{"formula": "clean Si(111)-2×2 with adatoms", "case": "band of the antisymmetric Si-H stretch of SiH3 bonded to Si (2 modes per cell) at the reacting site after the step SiH4(g) → SiH3* + H* (at an adatom and the nearest rest atom (bare Si and bare Si)), 1.5 nm² cell", "xc": "r2SCAN+rVV10", "remark": "the product may have lower forms", "intensity-weighted band center in the harmonic approximation [1/cm]": 2203, "fundamental frequency in the Morse oscillator model [1/cm]": 2126, "harmonic frequency with H replaced by D [1/cm]": 1592}
{"formula": "β-Si3N4(0001) with 6.0 NH2/nm² and 6.0 NH/nm²", "case": "band of the symmetric N-H stretch of weakly hydrogen-bonded NH2 bonded to Si (2 modes per cell) at the reacting site after the step N-MoF5* + N2H4 → N-MoF4(NHNH2)* + HF (earlier: MoF6 binds at N-H and loses F as HF; one surface proton had also moved), 1.5 nm² per periodic cell", "xc": "r2SCAN+rVV10", "remark": "such values missed their lab check in r2SCAN+rVV10; the product may have lower forms", "intensity-weighted band center in the harmonic approximation [1/cm]": 3500, "harmonic frequency with H replaced by D [1/cm]": 2530}
{"formula": "4H-SiC", "case": "Mg-As pair (Mg_Si–As_Si), 4H polytype, charge +1, Cs symmetry, local vibrational mode: the highest of 4, mostly of atoms other than the defect's Mg, in a phonon gap", "xc": "RPBE at r2SCAN's lattice", "remark": "its lab check passed, but had no case like this", "ν_harm [1/cm]": 685}
{"formula": "low quartz (SiO2)", "case": "Cu-C pair (Cu_i–C_Si), charge +1, C2 symmetry, local vibrational mode: the highest of 4", "xc": "r2SCAN meta-GGA", "remark": "its lab check passed, but had no case like this; the structure may be metastable in r2SCAN; may lie within the host's longitudinal optical band", "ν_harm [1/cm]": 1240}
{"formula": "corundum (Al2O3)", "case": "O-Ga pair (O_i–Ga_Al), charge 0, C1 symmetry, local vibrational mode: the only one, mainly a stretch of O-O", "xc": "r2SCAN meta-GGA", "remark": "its lab check passed, but had no case like this", "ν_harm [1/cm]": 1027, "harmonic wavenumber after ¹⁶O → ¹⁸O isotopic substitution of the defect's oxygen [1/cm]": 998, "ω_harm (¹⁶O → ¹⁸O at an O 1.46 Å from the defect O) [1/cm]": 1000}
{"formula": "Ge(100)-(2×1) with coadsorbed OH and H (one pair per dimer, all OH along one edge of the dimer row)", "case": "band of the bend of OH bonded to Ge (the higher in wavenumber of 2 such; 2 modes per cell) at the reacting site after the step O-H* + SiMe3(NMe2) → O-SiMe3* + HNMe2, 1.3 nm² per periodic cell", "xc": "rev-vdW-DF2", "remark": "the product may have lower forms", "intensity-weighted band center in the harmonic approximation [1/cm]": 1012}
{"formula": "hydroxyl-terminated monoclinic HfO2(-111) with 2.3 terminal and 2.3 bridged OH per nm²", "case": "band of the antisymmetric deformation of CH3 bonded to Si (6 modes per cell) at the reacting site after the step O-H* + SiMe3(NMe2) → O-SiMe3* + HNMe2, 1.3 nm² per periodic cell", "xc": "r2SCAN+rVV10", "remark": "such values missed their lab check in r2SCAN+rVV10; the product may have lower forms", "intensity-weighted band center in the harmonic approximation [1/cm]": 1444, "harmonic frequency with H replaced by D [1/cm]": 1043}
{"formula": "wurtzite AlN", "sg": "P6_3mc, no. 186", "case": "H-vacancy pair (H_i–V_N), charge 0, Cs symmetry, local vibrational mode: the 2nd highest of 3, a bend or wag of H across its bonds to Al and Al", "xc": "RPBE at r2SCAN's lattice", "ν_harm [1/cm]": 1135}